the gas-phase reaction HCl + cyclo[OSiH2OSiH2OSiH2OSiH2] → HOSiH2OSiH2OSiH2OSiH2Cl (second reactant: a molecular model of a siloxane ring of four Si; surface modeled: silica) was studied in ωB97X-D3(BJ), where its hydrogen–chlorine distance across the broken bond in the product equals 4.16 angstrom, its H-Cl Mayer BO (cleaved bond, product) equals 0.00, its product H-O bond length (bond formed by the reaction) equals 0.96 angstrom, its MBO(H–O) for the new bond in the product equals 0.93, its product Si-Cl bond length (bond formed by the reaction) equals 2.06 angstrom and its MBO(Si–Cl) for the new bond in the product equals 1.10. the gas-phase adduct of IrCl3 with HI preceding protonolysis to IrCl2I and HCl (triplet spin state) was studied in ωB97X-D3(BJ), where its d(H–Cl) for the bond formed by the reaction equals 2.95 angstrom and its Mayer bond order of the H–Cl bond formed in the reaction equals 0.00. Within ωB97X-D3(BJ), the reactant complex of the gas-phase reaction HfCp2Cl2 + HOSiH2OSiH2OH → Hf(OSiH2OSiH2OH)Cp2Cl + HCl (singlet; second reactant: a molecular model of a pair of neighbouring silanols; surface modeled: silica) is found to have a d(H–Cl) for the bond formed by the reaction of 2.30 angstrom and a Mayer bond order of the H–Cl bond formed in the reaction of 0.08. the transition state of the gas-phase protolysis SiH2Cl2 + (CH3)3CNH2 → SiH2ClNHC(CH3)3 + HCl (singlet path) was studied in ωB97X-D3(BJ), where its forming H–Cl bond length equals 1.63 angstrom and its Mayer bond order of the forming H-Cl bond equals 0.53. Within ωB97X-D3(BJ), the WO$_2$Cl$_2$ + CH$_3$OH → WO$_2$(CH$_3$O)Cl + HCl protolysis transition state in the gas phase (on the S = 0 spin surface) is found to have a forming H–Cl bond length of 1.45 angstrom and a Mayer bond order of the forming H-Cl bond of 0.65. Within ωB97X-D3(BJ), the transition structure for the gas-phase conversion of MoCl$_5$ and HOSiH$_2$OSiH$_2$OH into Mo(OSiH$_2$OSiH$_2$OH)Cl$_4$ and HCl (doublet path; second reactant: a molecular model of a pair of neighbouring silanols; surface modeled: silica) is found to have a forming H–Cl bond length of 1.48 angstrom and a Mayer bond order of the forming H-Cl bond of 0.59. Within ωB97X-D3(BJ), the gas-phase transition state en route from OsO$_4$ and HCl to the addition product OsO$_3$(OH)Cl (on the S = 0 spin surface) is found to have a length of the breaking H–Cl bond of 1.60 angstrom, a bond order (Mayer) of the H–Cl bond undergoing cleavage of 0.47, a forming Os–Cl bond length of 2.74 angstrom, a Mayer bond order of the forming Os-Cl bond of 0.45, a forming H–O bond length of 1.17 angstrom and a Mayer bond order of the forming H-O bond of 0.50. the transition structure for the gas-phase conversion of TiCl$_4$ and C$_6$H$_5$OH into Ti(OC$_6$H$_5$)Cl$_3$ and HCl (singlet path; second reactant: a molecular model of a phenolic hydroxyl; surface modeled: an oxidised carbon mask, or a resist) was studied in ωB97X-D3(BJ), where its forming H–Cl bond length equals 1.49 angstrom and its Mayer bond order of the forming H-Cl bond equals 0.58. Within ωB97X-D3(BJ), the transition state of the gas-phase reaction HCl + Si(NH2)3 → H + SiCl(NH2)3 (doublet path; second reactant: a molecular model of a K centre, which is a threefold Si with an unpaired electron; surface modeled: silicon nitride) is found to have a length of the breaking H–Cl bond of 1.43 angstrom, a bond order (Mayer) of the H–Cl bond undergoing cleavage of 0.63, a forming Si–Cl bond length of 2.50 angstrom and a Mayer bond order of the forming Si-Cl bond of 0.57. the reactant complex of the gas-phase reaction WCl5 + cyclo[NHSiH2NHSiH2] → W(cyclo[NSiH2NHSiH2])Cl4 + HCl (doublet; second reactant: a molecular model of a silazane ring of two Si; surface modeled: silicon nitride) was studied in ωB97X-D3(BJ), where its d(H–Cl) for the bond formed by the reaction equals 2.56 angstrom and its Mayer bond order of the H–Cl bond formed in the reaction equals 0.00. the reactant adduct in the vapor-phase protolysis step WOCl$_4$ + CH$_3$OH → WO(CH$_3$O)Cl$_3$ + HCl (spin multiplicity 1) was studied in ωB97X-D3(BJ), where its d(H–Cl) for the bond formed by the reaction equals 2.58 angstrom and its Mayer bond order of the H–Cl bond formed in the reaction equals 0.00. Within ωB97X-D3(BJ), the transition state of the gas-phase reaction HfCl4 + cyclo[NHSiH2NHSiH2] → Hf(cyclo[NSiH2NHSiH2])Cl3 + HCl (singlet path; second reactant: a molecular model of a silazane ring of two Si; surface modeled: silicon nitride) is found to have a forming H–Cl bond length of 1.36 angstrom and a Mayer bond order of the forming H-Cl bond of 0.79.